crystal	symmetry	system	theory	remark	result	measured
BaP2Sn2	R-3m	spin polarisation off	DFT-r2SCAN	-	shear modulus G 32.7 GPa; elastic modulus 78.8 GPa	-
AlMoO3	P21/m	-	r2SCAN+U	-	mean free path at which the normalized cumulative κ_ph reaches 0.5 at 300 K in r²SCAN+U BTE calculations 114.9 nm; 4-phonon to total scattering rate ratio τ_4ph⁻¹/τ_tot⁻¹ for heat-carrying modes (phonon BTE, r2SCAN+U, 300 K) 3.8 %	-
GaHf3N	Cmcm	-	DFT-PBEsol	-	magnetic moment per atom 0.00 μB per atom	-
rutile MnF2	P42/mnm	temperature: 300	Boltzmann equation in r2SCAN	without scattering by spins	average κ_L (r2SCAN, 300 K) 6.7 W m-1 K-1; lowest directional κ_L at 300 K (r2SCAN, phonon BTE) 5.91 W m-1 K-1; anisotropy factor κ_lat(max)/κ_lat(min) at T = 300 K from the BTE with the r2SCAN meta-GGA 1.41	thermal conductivity = 7.7 W/(m K) (single crystal, along a, 300 K)
FeGdMnO5	Pbam	-	DFT-r2SCAN	-	maximum atomic magnetic moment μ_max 6.86 Bohr magnetons; saturation magnetic polarisation J_s 0.65 T; min(E_non-FM) − E_FM -53 meV per magnetic atom	-
ordered Hf0.5Zr0.5SeS2 (102)	Pm	-	r2SCAN+rVV10	-	surface energy 0.28 J m⁻²	-
Mg4FeRh5	P4/mmm	-	DFT-r2SCAN	-	ΔH_f -0.44 eV/atom	-
AgAuZn2	Fm-3m	-	DFT-r2SCAN	-	theoretical electronic band gap 0.00 eV	-
RuCu7H6	Fm-3m	spin-orbit: if heavy	r2SCAN with the coupling to phonons	-	Sommerfeld constant from r2SCAN with any spin-orbit coupling correction included 10.67 mJ/(mol K²)	-
KInGe3Si2	Cmc21	-	DFT-r2SCAN	-	incompressibility 57 GPa	-
PtSiS	R3m	-	r2SCAN+D4	-	ΔH_f -0.63 eV/atom	-
Ga5Ir4P (012)	Pna2_1	-	DFT-PBEsol	-	surface energy 1.78 J m⁻²	-
MgGe3Te4	Pm-3m	-	r2SCAN+rVV10	-	ρ 5.98 g/cm3; E_coh per atom 3.27 eV/atom	-
AgCu2O6Sr3	Cmcm	-	r2SCAN+U	-	magnetic moment per atom 0.00 μB per atom	-
ordered CuIn0.5Ga0.5S2	I-42m	-	TASK	-	excess of the minimum direct energy gap over E_g (DFT, TASK functional) 0.00 eV	-
AlBe2PSe2	Cmc2_1	-	DFT-HSE06	-	theoretical direct gap E_g^dir 3.50 eV; theoretical electronic band gap E_g with SOC included 3.30 eV; ρ 3.55 g/cm3; E_hull (compound itself excluded from the hull) 45 meV per atom	-